- Rh₇Ru₃ [C2/m, No. 12]: r²SCAN magnetic moment 0.00 μB/atom
- ZnGeAsP [I212121]: r²SCAN magnetic moment 0.00 μB/atom
- Ir₅Ru₃ [I4̄m2, No. 119]: r²SCAN magnetic moment 0.00 μB/atom
- BaSi₂O₂N₂ [Pbcn, No. 60]: r2SCAN+rVV10 magnetic moment 0.00 μB/atom
- NaCs₂Sb [P6₃/mmc, No. 194]: r2SCAN+rVV10 magnetic moment 0.00 μB/atom
- MnSiF₆ [R3̄, No. 148]: r²SCAN magnetic moment 0.00 μB/atom
- InAg₁₆Y₁₅Se₃₂ [P1, No. 1]: HSE magnetic moment 0.00 μB/atom
- InAgBa₂O₄ [P4/mmm, No. 123]: r²SCAN magnetic moment 0.00 μB/atom
- MoTlF₄ [C2/c, No. 15]: r2SCAN+U magnetic moment 0.00 μB/atom
- HfNi₁₆Si₁₅O₄₈ [P1, No. 1]: r2SCAN+U magnetic moment 0.00 μB/atom
- Ag8Mg3Ga4NbF28 [P1]: r²SCAN (remark: the magnetic order is undecided) magnetic moment 0.02 μB/atom
- BaNiF4 [Cmc21]: HSE magnetic moment 0.00 μB/atom
- Sn16PoS31 [R3m]: r²SCAN magnetic moment 0.00 μB/atom
- Dy₂O₃ [P3̄m1, No. 164]: r²SCAN (remark: 4f moments left out) magnetic moment 0.00 μB/atom
- galenobismutite (Bi₂PbS₄): r2SCAN+rVV10 magnetic moment 0.00 μB/atom
- CsTmHgS3 [Cmcm]: r2SCAN+rVV10 (remark: 4f moments left out) magnetic moment 0.00 μB/atom